When randomly placed C atoms on Si sites in CoSi$_{2}$ in Fm$\bar{3}$m (5.8 defects per 100 lattice sites, i.e. 9% of the Si sublattice, static lattice, directionally averaged) is calculated with PBEsol + Kubo-Greenwood (remark: not checked against measurements; many defects may have changed form on relaxing; not fully relaxed), the electrical resistivity in the T → 0 limit is 182 μΩ-cm and the residual electrical resistivity normalized by defect concentration is 31 μΩ cm per % of sites.

When an O atom (bonded to 4 Zn; 3.53 Å from the defect) at an O vacancy holding two H (charge +2; as one H on metal and a hydroxyl; the missing O was bonded to 1 In and 3 Zn; nearest metals Zn at 1.9 Å, Zn at 1.9 Å, In at 2.4 Å, Zn at 2.5 Å and Zn at 3.0 Å) in amorphous indium zinc oxide with an atomic In:Zn ratio of 1:3 is calculated with HSE06 on r2SCAN geometries (remark: such values missed their lab check; a learned potential made the glass), the C_Q(¹⁷O) is -1.53 MHz.

We ran HSE06 on interstitial K in monoclinic ZrO2 in P21/c (remark: a lower state may be missing; the carriers may be the host's own; a further charge may be stable; this method missed its lab check) and found that its most positive stable charge state is 1 e and its minimum stable charge state is 0.00 e.

When the reaction [C5H7O2]* + MoCl5 → Cl* + [C5H7O2]MoCl4 at a full inhibitor layer of acetylacetone (enol) (bound by Hacac + NH2* → C5H7O2* + NH3; 3.4 per nm²), less one molecule per cell, on a-Si$_{3}$N$_{4}$ surface bearing 4.3 NH$_{2}$ groups and 4.3 NH groups per nm² (1.16 nm² supercell, gas pressure 10 Pa) is calculated with transition-state theory on r2SCAN+rVV10 (remark: not checked against measurements; its edge-sharing tetrahedra may be unusually reactive; one patch of a glass that a learned potential made; the slab has a lower form; with estimated vibrations), the lg(r$_{net}$ / s⁻¹) per site, competing pathways excluded, T = 250 °C is -19.9, the lg(r$_{net}$ / s⁻¹) per site, competing pathways excluded, T = 400 °C is -15.9 and the lg(r$_{net}$ / s⁻¹) per site, competing pathways excluded, T = 550 °C is -13.3.

We ran ωB97M-V/SMD//B3LYP-D4 on the aqueous oxidation of the Si-Si bond of Si(OSiH3)3-SiH3 (a cluster model of silicon under its native oxide) by H2O2 (one-step oxidation, [etchant] = 1 M, 3 extra explicit H2O) (remark: this method missed its lab check) and found that its in vacuo electronic energy contribution to the free energy of activation at 25 °C is 31.6 kJ mol⁻¹, its continuum solvation contribution to the Gibbs energy of activation at 25 °C is 16.8 kJ mol⁻¹, its ZPE contribution to ΔG‡ at 25 °C is 1.5 kJ mol⁻¹, its thermal contribution to the activation enthalpy (excluding zero-point energy) at 25 °C is -6.1 kJ mol⁻¹ and its contribution of the entropy of activation to ΔG‡ at 25 °C (−TΔS‡) is 71.0 kJ mol⁻¹.

We ran HSE06 on defect complex of an oxygen vacancy and an added hydrogen atom near the a-Al$_{2}$O$_{3}$/a-InGaZn$_{4}$O$_{7}$ heterointerface (1.9 Å from interface 1 on the amorphous Al$_{2}$O$_{3}$ side) (remark: one site in one model; a lower structure may be missing; the passivant doesn't stay bonded at the defect; not checked against measurements) and found that its binding energy relative to interstitial H 4.5 Å into amorphous Al$_{2}$O$_{3}$, bound positive, Fermi level at the amorphous InGaZn$_{4}$O$_{7}$ valence band edge is -0.45 eV, its binding energy (positive if bound) relative to interstitial H 4.5 Å into the amorphous Al$_{2}$O$_{3}$, Fermi level at mid-gap of amorphous InGaZn$_{4}$O$_{7}$ is -0.45 eV and its binding energy of H relative to interstitial H at 4.5 Å into the amorphous Al$_{2}$O$_{3}$, positive for bound, E$_{F}$ at the a-InGaZn$_{4}$O$_{7}$ CBM is -0.45 eV.

When an O atom (bonded to 2 In and 2 Zn; 3.01 Å from the defect) at an O vacancy (charge +2; the missing O was bonded to 4 Zn; nearest metals Zn at 1.9 Å, Zn at 2.3 Å, Zn at 2.3 Å, Zn at 2.6 Å and Zn at 3.1 Å) in amorphous indium zinc oxide with an atomic In:Zn ratio of 1:5 is calculated with HSE06 on r2SCAN geometries (remark: such values missed their lab check; a learned potential made the glass), the C_Q(¹⁷O) is 2.36 MHz.

We ran HSE06 on r2SCAN geometries on an O atom (bonded to 2 Ga and 1 Zn; 3.20 Å from the defect) at interstitial H (charge -1; as H on metal; nearest metals Ga at 1.6 Å, In at 2.4 Å, Zn at 2.9 Å, Ga at 2.9 Å and Ga at 3.0 Å) in amorphous oxide with a metal composition of In:Ga:Zn = 1:3:6 (remark: such values missed their lab check; a learned potential made the glass; usually not the lowest form at this charge) and found that its C_Q(¹⁷O) is 5.11 MHz.

When the reaction HfCl4 → HfCl3* + Cl* at a full inhibitor layer of (dimethylamino)trimethylsilane (bound by SiMe3(NMe2) → SiC5H14N* + ½ H2; 2.0 per nm²) on bare Cu(100) (1.01 nm² cell) is calculated with optB88-vdW//r2SCAN+rVV10 (remark: not checked against measurements; the inhibitors move aside, over an unknown barrier; the top may be a constrained point on the way into the layer), the apparent barrier (transition state vs. separated reactants) is 0.16 eV and the inhibitor-induced shift in transition-state energy (inhibited minus uninhibited surface, each at its best site) is 1.01 eV.

When an O atom (bonded to 1 In and 2 Ga; 2.67 Å from the defect) at an O vacancy holding one H (charge -1; as H on metal; the missing O was bonded to 2 In and 1 Ga; nearest metals Ga at 1.8 Å, In at 2.2 Å, In at 2.2 Å, Ga at 3.4 Å and In at 3.5 Å) in amorphous In-Ga-Zn oxide (In:Ga:Zn = 2:3:1) is calculated with r2SCAN (remark: not checked against measurements; a learned potential made the glass; it may ionize in a larger cell; metals trap two of the electrons, and in HSE06 such forms are almost never as stable as charge +1; includes a lasting rearrangement of the glass; without the cell's charged background, about 0.2 eV higher per unit of positive charge; with the core hole its sign may differ), the initial-state O 1s core-level shift (CLS) from the mean O binding energy in the defect-free film is 0.14 eV and the O 1s binding energy shift in the initial-state approximation, relative to the same atom without the defect is 0.13 eV.

When the reaction MoO2Cl2 → MoO2Cl* + Cl* at a full inhibitor layer of bis(dimethylamino)dimethylsilane (bound by SiMe2(NMe2)2 → SiC6H17N2* + ½ H2; 1.9 per nm²) on clean (0001) facet of Ru (1.57 nm² supercell, gas pressure 10 Pa) is calculated with transition-state theory on r2SCAN+rVV10 (remark: not checked against measurements; from a constrained structure, not a true saddle; the adsorbed precursor is ionized, so this holds only at about one per cell; the inhibitors move aside, over an unknown barrier; the top may be a constrained point on the way into the layer; with estimated vibrations), the log10 of the frequency factor for reaction of the adsorbed molecule in s⁻¹ at 400 °C is 12.2 and the log k (base 10, k in s⁻¹) for the surface reaction from the adsorbed state at 400 °C is 9.3.

We ran HSE06 on an N vacancy near the interface of SiO2 on Si3N4 (1.1 Å into the amorphous Si3N4 from interface 2, at a site bonded to 3 Si) (remark: one site in one model; the defect moves or rebonds away from this site; this method missed its lab check) and found that its a$_{iso}$ (29Si, atom with the most spin, q = 0) is -694.6 MHz.

We ran B2GP-PLYP-D3(BJ)//ωB97X-D3(BJ) on the gas-phase ion-pair formation e⁻ + AlH3(C2H4) → AlH2(C2H4)⁺ + H⁻ + e⁻ (remark: not checked against measurements) and found that its 0 K thermochemical threshold energy is 9.04 eV.

When tricarbonyl(trimethylenemethane)ruthenium adsorbed on a full inhibitor layer of ethanol (bound by EtOH + OH* → C2H5O* + H2O; 4.1 per nm²), less one molecule per cell, on a-TiO$_{2}$ slab with 4.1 surface OH per nm² (1.46 nm² supercell, gas pressure 10 Pa) is calculated with transition-state theory on HSE06-D3(BJ)//r2SCAN+rVV10 (remark: not checked against measurements; one patch of a glass that a learned potential made; with estimated vibrations), the log10 θ$_{eq}$ of the intact molecule at 250 °C, neglecting reactions is -7.3.

We ran transition-state theory on r2SCAN+rVV10 (no better than guessing on published processes) on the initial uptake of tetrakis(dimethylamido)hafnium after the inhibitor acetylacetone (enol) (100 Pa; a layer with a one-molecule gap in each cell wherever it stays) on bare TiN(100) against amorphous HfO$_{2}$ terminated by 6.7 OH per nm² (precursor pressure of 10 Pa) (remark: this method missed its lab check on sticking probabilities; first steps on ideal surfaces, not a film's selectivity; one patch of a glass that a learned potential made; the limits are for a further step that takes 1 s or no time; this approach missed its lab check on selectivity; uptake on HfO2 is rough; uptake on TiN(100) may be too low) and found that its lower end of the estimated range of log10 of the TiN(100) versus HfO$_{2}$ uptake-rate ratio at 150 °C is -11.5, its lower end of the estimated range of log10 of the TiN(100) versus HfO$_{2}$ uptake-rate ratio at 250 °C is -11.6, its lower end of the estimated range of log10 of the TiN(100) versus HfO$_{2}$ uptake-rate ratio at 350 °C is -12.0, its upper estimate of the log10 relative uptake rate, TiN (100) versus HfO$_{2}$, at 150 °C is -0.8, its upper estimate of the log10 relative uptake rate, TiN (100) versus HfO$_{2}$, at 250 °C is 0.0 and its upper estimate of the log10 relative uptake rate, TiN (100) versus HfO$_{2}$, at 350 °C is -0.2.

When the gas-phase ion-pair formation e⁻ + RhCp(CO) → Rh(CO)⁺ + Cp⁻ + e⁻ is calculated with PBE0-D3(BJ)//ωB97X-D3(BJ) (remark: not checked against measurements; a ground state's spin is unsure), the 0 K thermochemical threshold energy is 8.97 eV.

When the reaction Si2H6(g) → Si2H5* + H* (dissociative adsorption) at the two atoms of the upper terrace's last dimer (bare Si and bare Si) on clean Si(001)-2x1, rebonded SB-stepped (in-plane supercell area 4.73 nm²) is calculated with r2SCAN+rVV10 (remark: the steps were kept buckled, though a level form with spins is lower in some methods), the new Si-Si bond length in the product is 2.34 Å and the interatomic distance of the newly created H-Si bond in the reaction product is 1.49 Å.

When the reaction Ru(CO)* → Ru* + CO* on Al-terminated RuAl(100) is calculated with rev-vdW-DF2 (remark: this method puts whole depositions too far uphill), the reaction energy E$_{rxn}$, non-interacting separate adsorbates is 1.42 eV.

When dissociative electron ionisation of an isolated PH(SiH$_{3}$) molecule into PH⁺, neutral SiH$_{3}$ and 2 outgoing electrons is calculated with ωB97M-V//ωB97X-D3(BJ) (remark: not checked against measurements), the 0 K thermochemical threshold energy is 12.85 eV.

When an O atom (bonded to 1 In and 2 Ga; 3.57 Å from the defect) at an O vacancy holding two H (charge +2; as one H on metal and a hydroxyl; the missing O was bonded to 2 In and 1 Ga; nearest metals Ga at 1.8 Å, In at 2.1 Å, In at 3.0 Å, Ga at 3.7 Å and Ga at 3.7 Å) in am-InGaZnO$_{4}$ is calculated with r2SCAN (remark: such values missed their lab check; a learned potential made the glass; the sign means little, as η is near 1), the C_Q(¹⁷O) is 3.47 MHz and the EFG asymmetry parameter η is 0.98.

When the reaction TiCpCl3(g) + 3 Al(CH3)3(g) → TiAl(s) + AlCp(g) + AlCl3(g) + 9/4 C2H4(g) + 9/2 CH4(g) is calculated with RPBE//rev-vdW-DF2 (remark: this method missed its lab check, putting depositions too far uphill), the reaction energy (electronic) is 0.58 eV, the Gibbs free energy of reaction at 200 °C and 1 bar partial pressure of each gas is -1.60 eV, the Gibbs free energy of reaction at 300 °C and 1 bar partial pressure of each gas is -2.04 eV and the Gibbs free energy of reaction at 400 °C and 1 bar partial pressure of each gas is -2.46 eV.

When the gas-phase dissociative ionization e⁻ + InMe2Et → InMe2⁺ + C2H5 + 2 e⁻ is calculated with ωB97M-V//ωB97X-D3(BJ) (remark: not checked against measurements), the 0 K thermochemical threshold energy is 8.31 eV.

When amorphous indium gallium oxide (In:Ga = 1:2 in atomic ratio) with interstitial hydrogen (charge +1, hydroxyl configuration, O coordinated to Ga at 1.93 Å and In at 2.41 Å, second-nearest O to H at 2.54 Å) is calculated with r2SCAN (remark: a learned potential made the glass; this method's wavenumbers just missed their lab check), the calculated harmonic O-H stretch frequency is 3681 1/cm, the r(O–H) is 0.971 Å and the QTAIM charge of H is 0.59 e.

When La_W in free-standing monolayer 2H-WSe$_{2}$ is calculated with HSE06 (remark: such sites, shapes and spins missed their lab check), the net spin polarization N_↑ − N_↓ in the -2 charge state is 1 Bohr magnetons, the shortest La–Se bond length, charge state -2 is 2.80 Å and the Bader charge of La for the defect in charge state -2 is 1.53 e.